a-In–Ga–Zn–O with cation ratio In:Ga:Zn = 1:3:6, Zn atom (neighbours O at 1.92, 1.96, 1.97 and 1.98 Å; nearest metal Zn at 2.97 Å; 4.26 Å from the defect) at interstitial H (charge 0; as H on metal; nearest metals Ga at 1.8 Å, Ga at 2.5 Å, Zn at 2.7 Å, Zn at 3.1 Å and Zn at 3.3 Å)
functional: r2SCAN meta-GGA
remark: a learned potential made the glass; the isotropic part lacks core polarization; this form is never the stable one in HSE06
isotropic ⁶⁷Zn hyperfine coupling: -10.6 MHz
principal ⁶⁷Zn hyperfine value (smallest in size): -4.7 MHz
principal ⁶⁷Zn hyperfine value (middle in size): -12.1 MHz
principal ⁶⁷Zn hyperfine value (largest in size): -15.1 MHz

a Si dangling bond (backed by two C and one N) near the interface of nitrided SiO2 on 4H-SiC(11-20), 0.6 Å into the 4H-SiC from interface 2, total charge 0, reaction: Si-H → H in one of that atom's back bonds
functional: HSE06 + transition-state theory with a kT/h prefactor
remark: one path at one site in one model; this method missed its lab check
log10 of the zero-point-corrected forward rate per second (at 125 °C): -26.4
log10 of the zero-point-corrected forward rate per second (at 400 °C): -10.1
log10 of the zero-point-corrected reverse rate per second (at 125 °C): 8.1
log10 of the zero-point-corrected reverse rate per second (at 400 °C): 10.3

anatase TiO2 with 4 interstitial H and 1 Ti vacancy in 16 formula units, minimum-energy configuration among those examined, no residual stress, sp. gr. P-4
functional: r2SCAN+rVV10
remark: not checked against measurements
shortest lattice constant: 3.773 Å
middle lattice constant: 3.773 Å
longest lattice constant: 9.562 Å
volume per formula unit: 34.03 Å³
largest displacement from an ideal site: 0.79 Å

clean (111) facet of Cu, RuO4 adsorbed on a full inhibitor layer of butanoic acid (bound by nPrCOOH → C4H7O2* + ½ H2; 6.1 per nm²), cell footprint 1.48 nm²
functional: rev-vdW-DF2//r2SCAN+rVV10
remark: not checked against measurements; it binds more strongly between the inhibitors; the adsorbed precursor is ionized, so this holds only at about one per cell
molecular adsorption energy (negative if bound): -0.55 eV

m-HfO2 (space group P21/c) with substitutional Sc at 6.25% of cation sites and F at 3.12% of anion sites, zero external stress, random alloy modelled by one Hf30Sc2O62F2 SQS
functional: DFT (PBEsol)
remark: not checked against measurements
mean optical permittivity: 4.88

Ir-alloyed Rh(111), with a top-layer Ir fraction of 0.25
functional: DFT (PBEsol)
remark: the added element's arrangement is assumed
d-band centre of top-layer Ir relative to the Fermi level: -2.11 eV
d-band centre of top-layer Rh relative to the Fermi level: -1.92 eV

a-In–Ga–Zn–O with cation ratio In:Ga:Zn = 1:1:4, Zn atom (bonded to 4 O; 3.97 Å from the defect) at an O vacancy holding one H (charge +1; as H on metal; the missing O was bonded to 1 Ga and 2 Zn; nearest metals Ga at 1.7 Å, Zn at 1.9 Å, Zn at 2.9 Å, Ga at 3.4 Å and Zn at 3.4 Å)
functional: LAK on r2SCAN geometries
remark: such values missed their lab check; a learned potential made the glass
quadrupole coupling C_Q of ⁶⁷Zn: 13.2 MHz

one Sr atom on a free-standing pristine MoS2 monolayer with the trigonal prismatic 1H structure
functional: rev-vdW-DF2 on r2SCAN+rVV10 geometries
remark: not checked against measurements; assumes that the spin changes freely
barrier to pass through the sheet from where it lands: 7.44 eV